First-principles data

r²SCAN gives PbMnPa2O8 (lead manganese protactinium oxide) [Cmmm] a net spin moment of 0.00 μB per atom. r²SCAN gives intermetallic Ca3Y [P4/nmm] a net spin moment of 0.13 μB per atom.